Calculations on a Zr atom (bonded to 4 N, and to O of the surface) of intact adsorbed Zr(NEtMe)4 on a-Al<sub>2</sub>O<sub>3</sub> (7.2 OH/nm²) (adsorbed at a surface density of 0.45 × 10¹⁴ per cm²) with r²SCAN ΔSCF on r²SCAN+rVV10 geometries (remark: its lab check passed, but had no case like this; one small patch, and a learned potential made the glass; the surface is metastable, as it has a lower form; its calibration, in a metal, may not carry over; at best metastable, as a reacted form is lower; a bond of the surface opens; less sure for a transition metal in a compound) yield a core-level Zr 3d5/2 binding energy (from the vacuum level of the adsorbate-free surface, calibrated to one measured line) of 185.94 eV.
With HSE06-D3(BJ)//r²SCAN+rVV10, we obtain for the reaction N-H* + N-Zr(C5H5)(NMe2)2* → (N)2Zr(C5H5)(NMe2)* + HNMe2 (later ligand exchange; following N-H* + ZrCp(NMe2)3 → N-Zr(C5H5)(NMe2)2* + HNMe2; the grafted Zr is bonded to one NH of the surface) on β-Si3N4(0001) with 6.0 NH2 and 6.0 NH per nm² (1.50 nm² cell) (remark: not checked against measurements; may be largely strain) a reaction energy (to the separated products) of 0.35 eV, a reaction energy (to the adsorbed products, before desorption) of -0.12 eV and a desorption energy of the gaseous product of 0.47 eV.
With GGA-PBEsol, we obtain for the band of the Si-O stretch of OH bonded to Si (mixed with the motion of the slab's own bonds; the lower in wavenumber of 2 such; 2 modes per cell) at the reacting site after the step O-H* + SiH3(NiPr2) → O-SiH3* + HNiPr2 on amorphous SiO<sub>2</sub> with a surface OH density of 4.1 nm⁻² (1.5 nm² per periodic cell) (remark: not checked against measurements; one small patch, and a learned potential made the glass; the product may have lower forms; rough, from few k-points) an infrared intensity (per cell, summed over both in-plane directions) of 310 km/mol.
Calculations on CH<sub>3</sub>OH* dissociation to CH<sub>2</sub>OH* + H* on CH<sub>2</sub>CHCH<sub>2</sub>/Ru(0001) with 2.9 CH<sub>2</sub>CHCH<sub>2</sub> species/nm² (slab cell with a surface area of 1.02 nm²) with harmonic transition-state theory on rev-vdW-DF2 (remark: this method missed its lab check on clean surfaces' barriers) yield a log10 of the forward rate constant in s⁻¹ (200 °C) of 3.7, a log10 of the forward rate constant in s⁻¹ (300 °C) of 5.0, a log10 of the forward rate constant in s⁻¹ (400 °C) of 5.8 and a log10 of the backward rate constant in s⁻¹ (300 °C, per site at unit coverages) of 3.8.
With DFT-LDA, we obtain for an α-In2Se3-type monolayer of GaInSe2Te (Se-Ga-Te-In-Se from the bottom) (relaxed from a polar start, fourfold metal below and sixfold above) (remark: not checked against measurements; rough, as the gap is nearly or fully closed; another form is lower than the polar one; a negative gap means that bands overlap) a calculated band gap of -0.04 eV.
Calculations on the reaction Al-O + HCl → Al-Cl + H-O of one molecule with one Al-O bond in amorphous LaAlO3 (at one 1.73 Å bond picked as typical, with the attacked Al bonded to 4 O, and the leaving O to 2 Al and 2 La at angles of 84°, 118° and 131° to the bond) with r²SCAN+rVV10 (remark: this method missed its lab check on reaction energies; a learned potential made the glass; other bonds change too; the search is unsure in glasses with a metal; the molecule falls apart with no barrier; the attacked bond doesn't fully break; includes a lasting rearrangement of the glass) yield a free energy of reaction (each gas at 1 bar, 25 °C) of 1.27 eV, a free energy of reaction (each gas at 1 bar, 400 °C) of 1.87 eV and a free energy of reaction (each gas at 1 bar, 900 °C) of 2.66 eV.
Calculations on an O atom (in CO; bonded to C, and to 2 Ta of the surface) of the adsorbed product of the step W(CO)5* → W(CO)4* + CO* (earlier: W(CO)6 dissociates at its bond to CO) on clean Ta(110) surface (adsorbed at a surface density of 0.81 × 10¹⁴ per cm²) with r²SCAN+rVV10 (remark: the product may have lower forms) yield a bond length O-C of 1.34 Å, a shortest bond length O-Ta (to the surface) of 2.18 Å, a longest bond length O-Ta (to the surface) of 2.21 Å and a height above the adsorbate-free surface's top heavy atom of 1.7 Å.
Calculations on Mo incorporated on the Si sublattice where Si-terminated CoSi<sub>2</sub>(111) meets β-Si<sub>3</sub>N<sub>4</sub>(0001) in a coincidence lattice (solute replacing Si, d = 2.3 Å from the interface plane, solute density 1/0.49 nm⁻², coincidence cell 4:1, twist 0°, ε(Si<sub>3</sub>N<sub>4</sub>) = -1.2%, -1.2%) with r²SCAN (remark: not checked against measurements; an idealized interface, with no sites tried inside the Si3N4; depends on the coverage, as the cell is narrow) yield a segregation energy from a substitutional site in bulk CoSi2 (negative if bound) of 0.02 eV.
Calculations on a Zn atom (bonded to 4 O; 3.51 Å from the defect) at an O vacancy (charge 0; the missing O was bonded to 1 In, 1 Ga and 2 Zn; nearest metals Ga at 1.6 Å, In at 1.6 Å, Zn at 2.7 Å, Zn at 2.9 Å and Ga at 3.1 Å) in amorphous In-Ga-Zn oxide (In:Ga:Zn = 1:1:2) with HSE06 on r²SCAN geometries (remark: such values missed their lab check; a learned potential made the glass; the sign means little, as η is near 1) yield a quadrupole coupling C_Q of ⁶⁷Zn of 19.1 MHz.
With HSE06 on r²SCAN+rVV10 geometries, we obtain for wurtzite AlN with Ca on 16.7% of the cation sites and Zr on 16.7% of the cation sites ((0001) film at 0% biaxial strain, one quasi-random Al32Ca8Zr8N48 cell, uniform polarization reversal through the layered hexagonal structure) a calculated band gap (at the transition state) of 1.70 eV.
Calculations on a Si atom (bonded to 2 O at 1.57 to 1.60 Å, 1 H at 1.64 Å and 1 N at 1.66 Å; 3.0 Å from the defect's centre; 1.4 Å into the amorphous SiO2 from the interface at the Si face (0001) of 4H-SiC) at an O vacancy (charge +1; spin moment 1 μB; 2.0 Å into the amorphous SiO2 from the interface at the Si face (0001) of 4H-SiC) in a stack of nitrided SiO<sub>2</sub>/4H-SiC (polar faces) with HSE06 ΔSCF (remark: atoms' shifts narrowly missed their lab check; one small model of the interface; the mean of any spin-split line; atoms move off their sites; the carrier is trapped on other atoms nearby; the frozen core made Si's shifts 12% too large in test molecules) yield a core-level Si 2p binding-energy shift (relative to the same atom without the defect) of 0.64 eV.
With HSE06 on r²SCAN geometries, we obtain for an O atom (bonded to 3 Ga; 2.72 Å from the defect) at interstitial H (charge +1; as a hydroxyl; nearest metals Ga at 2.4 Å, Ga at 2.5 Å, Ga at 2.9 Å, Ga at 3.1 Å and Zn at 3.3 Å) in gallium zinc oxide (amorphous, 5 Ga per 1 Zn) (remark: such values missed their lab check; a learned potential made the glass) a quadrupole coupling C_Q of ¹⁷O of 5.96 MHz.
Calculations on gaseous PtOBr (name: bromooxoplatinum) with G0W0@ωB97X-D3(BJ)//ωB97X-D3(BJ) (remark: not checked against measurements; a ground state's spin is unsure; spin-contaminated) yield a binding energy of occupied level 1 (counted from the highest, with levels of like energy grouped) of 10.2 eV, a binding energy of occupied level 2 (counted from the highest, with levels of like energy grouped) of 10.2 eV, a binding energy of occupied level 3 (counted from the highest, with levels of like energy grouped) of 10.6 eV, a binding energy of occupied level 4 (counted from the highest, with levels of like energy grouped) of 10.8 eV, a binding energy of occupied level 5 (counted from the highest, with levels of like energy grouped) of 11.1 eV and a binding energy of occupied level 6 (counted from the highest, with levels of like energy grouped) of 11.2 eV.
Calculations on O transport along the Σ9 (114) symmetric [1-10]-tilt grain boundary in face-centered cubic Ir with r²SCAN (remark: this method missed its lab check) yield an energy of the substitutional O above the most stable state of O there of 0.00 eV and an energy of the interstitial O above the most stable state of O there of 0.24 eV.
Calculations on gaseous Ta(NtBu)Br3 (name: tribromo(tert-butylimido)tantalum) with G0W0@ωB97X-D3(BJ)//ωB97X-D3(BJ) (remark: not checked against measurements) yield a binding energy of occupied level 7 (counted from the highest, with levels of like energy grouped) of 12.9 eV, a binding energy of occupied level 8 (counted from the highest, with levels of like energy grouped) of 13.1 eV, a binding energy of occupied level 9 (counted from the highest, with levels of like energy grouped) of 13.4 eV, a binding energy of occupied level 10 (counted from the highest, with levels of like energy grouped) of 14.2 eV, a binding energy of occupied level 11 (counted from the highest, with levels of like energy grouped) of 15.5 eV and a binding energy of occupied level 12 (counted from the highest, with levels of like energy grouped) of 15.9 eV.
Calculations on a surface F atom (bonded to 2 Hf, and to Hf of the adsorbate; 0.1 Å above the adsorbate-free surface's top heavy atom) beside intact adsorbed Hf(NMe2)4 on fluorine-terminated m-HfO<sub>2</sub>(001) with a bridging F density of 7.6 nm⁻² (adsorbed at a surface density of 0.95 × 10¹⁴ per cm²) with r²SCAN+rVV10 (remark: one of several forms of this termination; the surface is metastable, as it has a lower form) yield a shortest bond length F-Hf of 2.14 Å, a longest bond length F-Hf of 2.19 Å and a bond length F-Hf (to the adsorbate) of 2.40 Å.